## amorphous In-Ga-Zn oxide (In:Ga:Zn = 4:2:3), O atom (bonded to 1 In and 2 Ga; to 2 In and 1 Ga without the defect; 3.79 Å from the defect) at an O vacancy holding one H (charge +1; as H on metal; the missing O was bonded to 1 In, 1 Ga and 2 Zn; nearest metals Zn at 1.9 Å, Zn at 2.0 Å, Ga at 2.9 Å, Ga at 3.0 Å and In at 3.7 Å)
LAK on r2SCAN geometries results
remark: such values missed their lab check; a learned potential made the glass; includes a lasting rearrangement of the glass
¹⁷O QCC (C_Q): 3.88 MHz

## In-Ga-Zn oxide (amorphous, 3:1:1 metal atomic ratio), O atom (bonded to 2 In and 1 Ga; 3.95 Å from the defect) at an O vacancy holding two H (charge +2; as one H on metal and a hydroxyl; the missing O was bonded to 3 In and 1 Ga; nearest metals Ga at 1.7 Å, In at 2.3 Å, In at 2.6 Å, In at 2.9 Å and In at 3.3 Å)
r2SCAN results
remark: such values missed their lab check; a learned potential made the glass
¹⁷O QCC (C_Q): 5.20 MHz
electric-field-gradient (EFG) asymmetry η: 0.55